Simulation summary

We ran optB86b-vdW on r²SCAN geometries on In impurity in nickel monoaluminide (space group Pm-3m, No. 221) (rich limits set by the pure elements or spontaneous vacancies, ignoring other compounds) (remark: the same calculation in r2SCAN missed its lab check; this route is in doubt) and found that its activation energy for Ni-vacancy-mediated diffusion at equilibrium under Ni-rich conditions, referenced to the most stable site is 6.14 eV, its equilibrium activation energy for diffusion by the Al vacancy mechanism, relative to its most stable site (Ni-rich limit) is 2.43 eV, its equilibrium activation energy for diffusion by the Ni vacancy mechanism, relative to its most stable site (Al-rich limit) is 2.95 eV and its activation energy for Al-vacancy-mediated diffusion at equilibrium under Al-rich conditions, referenced to the most stable site is 3.50 eV. When Y impurity in nickel monosilicide (space group Pnma, No. 62) (rich limits set by the pure elements or spontaneous vacancies, ignoring other compounds) is calculated with DFT (r2SCAN) (remark: this method missed its lab check; this route is in doubt), the activation energy for Ni-vacancy-mediated diffusion at equilibrium under Ni-rich conditions, referenced to the most stable site is 5.84 eV and the equilibrium activation energy for diffusion by the Ni vacancy mechanism, relative to its most stable site (Si-rich limit) is 3.00 eV.